DFT results

cubic AlZn3Cu4 (#229); r²SCAN; density 7.90 g/cm³; energy above competing phases 16 meV/atom; cohesive energy 3.09 eV/atom; states at Fermi level 0.22 per eV per atom
Ir4Ge3Sb6Te3 (R-3); HSE; theoretical least direct gap 0.98 eV